First-principles data

- Ru in P63/mmc, slip by 1/3[-12-10] on (10-10), under 3% compressive strain along the plane's normal, counting the work against that constant stress: PBEsol on r2SCAN geometries (remark: not checked against measurements) unstable SFE with both in-plane and out-of-plane relaxation 1572 mJ/m²